When the dissociation of adsorbed N2H4 into adsorbed NH2NH and H on NH-precovered Ir(111) (3.9 NH per nm²) (1.03 nm² cell) is calculated with harmonic transition-state theory on r2SCAN+rVV10//rev-vdW-DF2 (remark: the same calculation in rev-vdW-DF2 missed its lab check on clean surfaces' barriers; the layer has a lower arrangement that the search missed; the search may have missed a lower arrangement of the layer; any barrier to entering the layer is left out), the log10 of the reactive sticking coefficient at 300 °C, neglecting site blocking by the layer is 0.0.